Rh at the Σ5 symmetric tilt grain boundary with [001] tilt axis and (210) GB plane in bcc Mo, Mo-site substitution at the loosest site, GB area per solute 0.89 nm²
functional: r2SCAN
remark: this method missed its lab check
solute segregation energy, referenced to a substitutional site in bulk Mo (negative values favour segregation): -0.83 eV